DFT results

CaBi2ZrS6 (#13) / r2SCAN / V/N: 27.5 Å³ per atom
TaNb3N4 (P-6m2) / r2SCAN / net magnetization: 0.00 μ_B/atom
ZnGa2SiAs4 (I-42m), light: sun, lifetime: 1, gap: HSE06, bands: semilocal / a photovoltaic cell's simulation (drift-diffusion, with HSE06's gap and AMSET on r²SCAN's bands) / power conversion efficiency (PCE) under sunlight: 17.8 % / open-circuit voltage under solar illumination: 0.94 V / short-circuit current per unit incident power under solar illumination: 233 mA/W / fill factor (FF) under sunlight: 81 %
(11-23) In3SnGeBiAs2 surface (#160) / r2SCAN / γ_surf: 0.55 J/m²
AgOF (#2) / HSE06 / computed direct band gap: 2.03 eV
Ni2InAlO5 (#12) / r²SCAN+U / enthalpy of formation: -1.98 eV per atom
Cs20P6SI14 (#147) / diffusion Monte Carlo on cohesion (with LDA's fixed nodes, against r²SCAN) / DMC correction to the cohesive energy: 0.09 eV per atom
Zn3O2 (#156) / r2SCAN / V/N: 13.6 Å³ per atom
Fe11O16 (#9) / r²SCAN+U / μ_0M_s: 0.00 T / E(lowest non-FM order) − E(FM): -236 meV per magnetic atom
Mo3B (#119) / r2SCAN / enthalpy of formation: -0.26 eV per atom
Mn7SF12 (#1) / r²SCAN+U+rVV10 / stabilization energy of the most stable spin configuration found, collinear or not, relative to the trial's own configuration: 4.7 meV per magnetic atom / noncollinear stabilization energy with the crystal structure held fixed: 0.0 meV per magnetic atom / E(lowest collinear) − E(noncollinear): 0.0 meV per magnetic atom / stabilisation energy of non-coplanar magnetic order with respect to the lowest-energy planar or collinear order: 0.0 meV per magnetic atom / energy of the FM state above the lowest magnetic order (collinear or noncollinear): 20 meV per magnetic atom / μ₀M (noncollinearity allowed): 0.21 T
K3Mn5Al2Ge2O18 (#12) / HSE06 / computed energy band gap: 2.38 eV
Sr2AgF7 (#2) / r2SCAN / enthalpy of formation: -2.99 eV per atom
AlTe2I (#24) / r2SCAN / density ρ: 4.21 g cm⁻³ / ΔE vs. competing phases: 152 meV atom⁻¹ / energy of cohesion: 2.70 eV per atom
MoIrAl3 (#225) / r2SCAN (remark: the magnetic order is undecided) / net magnetization: 0.23 μ_B/atom
HfWN3 (#62) / r2SCAN / enthalpy of formation: -1.07 eV per atom